DFT results

C16H10BrNO4 (P-1) by r2SCAN+rVV10 -> N 2p orbital occupancy per atom 1.8, barycentre of the filled part of the N 2p band referenced to the valence band edge Ev -8.00 eV, Br 4p orbital occupancy per atom 5.0, barycentre of the filled part of the Br 4p band referenced to the valence band edge Ev -2.12 eV
potassium barium indium antimonide (KBaInSb2) (C2/m) by r2SCAN+rVV10 -> In 5p orbital occupancy per atom 1.9, Sb 5s orbital occupancy per atom 1.7, barycentre of the filled part of the Sb 5s band referenced to the valence band edge Ev -8.62 eV, Sb 5p orbital occupancy per atom 4.2, barycentre of the filled part of the Sb 5p band referenced to the valence band edge Ev -1.56 eV
Sc-Fe-Ni-Ga compound Sc2FeNiGa4 (Amm2) by r²SCAN -> Ga 4s orbital occupancy per atom 1.1, mean energy of the filled gallium 4s states measured from the Fermi level -6.84 eV, Ga 4p orbital occupancy per atom 2.5, mean energy of the filled gallium 4p states measured from the Fermi level -3.19 eV
LiGe2N3 (Cmc21) by r²SCAN -> Ge 4s orbital occupancy per atom 0.9, barycentre of the filled part of the Ge 4s band referenced to the valence band edge Ev -9.86 eV, Ge 4p orbital occupancy per atom 1.2, barycentre of the filled part of the Ge 4p band referenced to the valence band edge Ev -4.11 eV, N 2p orbital occupancy per atom 4.4, barycentre of the filled part of the N 2p band referenced to the valence band edge Ev -2.62 eV
strontium platinum aluminum germanide (Sr2Pt4AlGe3) (P-4m2) by r²SCAN -> Ge 4p orbital occupancy per atom 3.0, mean energy of the filled germanium 4p states measured from the Fermi level -3.70 eV
lithium calcium vanadium fluoride (LiCaVF6) (P312) by r2SCAN+U -> V 3d orbital occupancy per atom 2.9, barycentre of the filled part of the V 3d band referenced to the valence band edge Ev -2.38 eV, F 2p orbital occupancy per atom 5.7, barycentre of the filled part of the F 2p band referenced to the valence band edge Ev -4.70 eV
Sc-Pd-Cu-In compound Sc3Pd2CuIn3 (P-62m) by r²SCAN -> Sc 3d orbital occupancy per atom 1.8, mean energy of the filled scandium 3d states measured from the Fermi level -1.92 eV, Pd 4d orbital occupancy per atom 9.3, mean energy of the filled palladium 4d states measured from the Fermi level -3.44 eV, Cu 3d orbital occupancy per atom 9.7, mean energy of the filled copper 3d states measured from the Fermi level -3.44 eV
strontium copper germanide (SrCu5Ge2) (Immm) by r²SCAN -> Cu 3d orbital occupancy per atom 9.8, mean energy of the filled copper 3d states measured from the Fermi level -3.10 eV, Ge 4s orbital occupancy per atom 1.6, mean energy of the filled germanium 4s states measured from the Fermi level -8.85 eV, Ge 4p orbital occupancy per atom 3.6, mean energy of the filled germanium 4p states measured from the Fermi level -3.12 eV
Ta-Mn-Co compound Ta2MnCo (Fm-3m) by r²SCAN -> Ta 5d orbital occupancy per atom 4.1, mean energy of the filled tantalum 5d states measured from the Fermi level -2.92 eV, Mn 3d orbital occupancy per atom 5.9, mean energy of the filled manganese 3d states measured from the Fermi level -2.01 eV, Co 3d orbital occupancy per atom 7.7, mean energy of the filled cobalt 3d states measured from the Fermi level -2.94 eV
potassium bismuth plutonium sulfide (K3BiPu2S6) (C2/m) by r2SCAN+rVV10 -> K 3p orbital occupancy per atom 6.0, barycentre of the filled part of the K 3p band referenced to the valence band edge Ev -14.10 eV, Bi 6s orbital occupancy per atom 1.9, barycentre of the filled part of the Bi 6s band referenced to the valence band edge Ev -10.44 eV, Bi 6p orbital occupancy per atom 2.1, Pu 6d orbital occupancy per atom 2.0
copper zinc oxide (Cu2ZnO4) (Pbcm) by r²SCAN -> Cu 3d orbital occupancy per atom 9.0, barycentre of the filled part of the Cu 3d band referenced to the valence band edge Ev -2.99 eV, Zn 3d orbital occupancy per atom 9.9, barycentre of the filled part of the Zn 3d band referenced to the valence band edge Ev -4.77 eV, O 2p orbital occupancy per atom 5.0, barycentre of the filled part of the O 2p band referenced to the valence band edge Ev -3.29 eV
Y3RhPt2InSn2 (Amm2) by r²SCAN -> Y 4d orbital occupancy per atom 2.0, mean energy of the filled yttrium 4d states measured from the Fermi level -2.62 eV, Rh 4d orbital occupancy per atom 8.5, mean energy of the filled rhodium 4d states measured from the Fermi level -2.42 eV, Pt 5d orbital occupancy per atom 9.0, mean energy of the filled platinum 5d states measured from the Fermi level -3.42 eV
samarium manganese boride (SmMnB4) (Pbam) by r²SCAN -> Sm 5d orbital occupancy per atom 2.2, mean energy of the filled samarium 5d states measured from the Fermi level -3.95 eV, Mn 3d orbital occupancy per atom 5.6, mean energy of the filled manganese 3d states measured from the Fermi level -2.68 eV, B 2p orbital occupancy per atom 2.5, mean energy of the filled boron 2p states measured from the Fermi level -4.26 eV
manganese scandium indium sulfide (MnScInS3) (Cmcm) by r²SCAN -> S 3p orbital occupancy per atom 4.8, barycentre of the filled part of the S 3p band referenced to the valence band edge Ev -3.23 eV
LaScCo4B4 (P4/mmm) by r²SCAN -> Co 3d orbital occupancy per atom 7.8, mean energy of the filled cobalt 3d states measured from the Fermi level -2.26 eV, B 2p orbital occupancy per atom 2.6, mean energy of the filled boron 2p states measured from the Fermi level -3.51 eV
NaCo2InF8 (Cmmm) by r2SCAN+U -> F 2p orbital occupancy per atom 5.7, barycentre of the filled part of the F 2p band referenced to the valence band edge Ev -3.85 eV
CaCu5-type NdPt5 by r²SCAN -> Nd 5d orbital occupancy per atom 2.0, mean energy of the filled neodymium 5d states measured from the Fermi level -3.33 eV, Pt 5d orbital occupancy per atom 8.9, mean energy of the filled platinum 5d states measured from the Fermi level -3.41 eV
rubidium cyanate (Ima2) by r²SCAN -> N 2p orbital occupancy per atom 3.9, barycentre of the filled part of the N 2p band referenced to the valence band edge Ev -1.50 eV
Y2OSe2 (Pnma) by r²SCAN -> Y 4d orbital occupancy per atom 1.5, barycentre of the filled part of the Y 4d band referenced to the valence band edge Ev -2.87 eV, O 2p orbital occupancy per atom 4.9, barycentre of the filled part of the O 2p band referenced to the valence band edge Ev -3.51 eV, Se 4p orbital occupancy per atom 4.8, barycentre of the filled part of the Se 4p band referenced to the valence band edge Ev -1.81 eV
CuMn7(PO4)12 (P1) by r2SCAN+U -> O 2p orbital occupancy per atom 4.9, mean energy of the filled oxygen 2p states measured from the Fermi level -2.98 eV
Ga2Al2Sb2O9 (Pbam) by r²SCAN -> Ga 4s orbital occupancy per atom 0.5, barycentre of the filled part of the Ga 4s band referenced to the valence band edge Ev -6.29 eV, Ga 4p orbital occupancy per atom 0.8, barycentre of the filled part of the Ga 4p band referenced to the valence band edge Ev -3.94 eV, Al 3p orbital occupancy per atom 0.7, barycentre of the filled part of the Al 3p band referenced to the valence band edge Ev -4.28 eV
potassium barium rhodium oxide (KBaRhO3) (C2/m) by r²SCAN -> O 2p orbital occupancy per atom 5.0, barycentre of the filled part of the O 2p band referenced to the valence band edge Ev -3.26 eV
radium lutetium ruthenium oxide (Ra2LuRuO6) (Fm-3m) by r²SCAN -> Lu 5d orbital occupancy per atom 1.4, barycentre of the filled part of the Lu 5d band referenced to the valence band edge Ev -3.33 eV, Lu 4f orbital occupancy per atom 14, barycentre of the filled part of the Lu 4f band referenced to the valence band edge Ev -2.55 eV, Ru 4d orbital occupancy per atom 5.6, barycentre of the filled part of the Ru 4d band referenced to the valence band edge Ev -4.04 eV
Rb2TcIBr5 (I4mm) by r2SCAN+rVV10 -> Br 4p orbital occupancy per atom 5.4, barycentre of the filled part of the Br 4p band referenced to the valence band edge Ev -1.94 eV